Compound  Space group  System  Theory  Result
alpha-quartz silicon(IV) oxide  -  Cu at an interstitial site neighboring a substitutional Mg impurity at the Si site, defect charge +2, electron spin 3/2, point symmetry ~C1  hybrid DFT (HSE06)  combined contribution of all copper atoms to the net spin magnetisation 0.77 electrons; combined contribution of all magnesium atoms to the net spin magnetisation 0.00 electrons; combined contribution of all oxygen atoms to the net spin magnetisation 2.26 electrons; combined contribution of all silicon atoms to the net spin magnetisation -0.02 electrons
rutile germanium(IV) oxide  P42/mnm  substitutional Cu impurity at the Ge site, charge state 0, total spin 3/2, point group approx. Cs  hybrid DFT (HSE06)  combined contribution of all copper atoms to the net spin magnetisation 1.13 electrons; combined contribution of all germanium atoms to the net spin magnetisation -0.01 electrons; combined contribution of all oxygen atoms to the net spin magnetisation 1.89 electrons